Simulation summary

With r2SCAN with HSE06's shift, we obtain for non-crystalline tantalum gallium bismuth oxide (Ga/(Ta+Ga+Bi) = 0.26, Bi/(Ta+Ga+Bi) = 0.22) (remark: a learned potential made the glass) a calculated E<sub>Tauc</sub> of 4.27 eV and a n(633 nm) of 2.103.